Formula & Symmetry & System & experimental value & Method & Remark & Result \\
\hline
InBN2 & P-4m2 & - & - & PBE & - & electron effective mass m* 0.14 m_e \\
hcp Mg & P63/mmc & +3% biaxial strain in the (0001) plane & unstrained Mg (hex, P63/mmc): band gap 0 eV (a metal, no gap) & PBE & - & theoretical Eg 0.0 eV \\
Si2GeSn & P-4m2, tetragonal & - & - & PET-OMat-S (machine-learned potential) & - & cell volume per atom 25 Å³/atom \\
rock-salt KCl & Fm-3m & - & longitudinal speed of sound 3.92 km/s (298 K), transverse speed of sound 2.18 km/s (sylvite), Debye temperature 231 K (single crystal) & PBEsol & - & longitudinal wave speed cL in a polycrystal 3.991 km s⁻¹; S-wave velocity of the polycrystalline material 2.225 km s⁻¹; elastic-constant Debye temperature TD 237.0 K \\
TaTiGe2Si2 & F222 & - & - & PBE & - & cell volume per atom 15 Å³/atom \\
NaCl-type scandium arsenide & - & external pressure of 5 GPa & - & PBEsol & without LO-TO splitting & maximum zone-center phonon frequency (no LO-TO splitting) 273 cm-1 \\
rock-salt CaSe & Fm-3m & -1.2% biaxial strain in the (001) plane & unstrained CaSe (NaCl type, Fm-3m): smallest direct gap 4.9 eV (single crystal, 2 K, direct gap at X point) & HSE06 & - & theoretical min. direct gap 4.019 eV \\
boron phosphide (BP) & Fm-3m, cubic & - & - & r²SCAN & - & near-Fermi-level density of states (DOS, window half-width ≈ 0.2 eV) 0.350 states/eV per atom; average vF 11.70 10⁵ m/s; energy difference ΔE with respect to the wurtzite phase 1208 meV per atom \\
C15 CaIr2 & Fd-3m & - & - & r²SCAN & - & near-Fermi-level density of states (DOS, window half-width ≈ 0.2 eV) 0.902 states/eV per atom \\
ZnCO3 & R-3c & on the lattice of CdCO3 & - & PBEsol & - & electron effective mass m* 0.56 m_e \\
molybdenum phosphide (MoP) & P-6m2, hexagonal & [0001] axis strained uniaxially by +0.8% & unstrained MoP (P-6m2): density 7.34 g/cm³; unstrained MoP (WC type, P-6m2): a = 3.23, c = 3.2 Å & PBEsol & - & cell length a 3.198 Å; unit-cell parameter c 3.198 Å; crystallographic density Dx 7.439 g/cm3; average distance from each atom to its closest neighbor 2.443 Å; smallest first-neighbour distance of phosphorus 2.443 Å; maximum distance from P to its first-shell neighbors 2.443 Å \\
AlBNAs & R3m & - & - & PET-OMat-S (machine-learned potential) & without LO-TO splitting & maximum zone-center phonon frequency (no LO-TO splitting) 833 cm-1 \\